formula	system	theory	remark	E_act vs. separately adsorbed reactants [eV]
the reaction Rh(acac)* + O* → Rh* + CH3C(O)2CHC(CH3)O* on Rh(100)	acac: acetylacetonate	rev-vdW-DF2	this method missed its lab check	1.48
Ir(acac)3* + H* → Ir(acac)2* + Hacac* on Ir(100)	Hacac: acetylacetone (enol), acac: acetylacetonate	RPBE//rev-vdW-DF2	only an estimate, as no saddle converged	2.18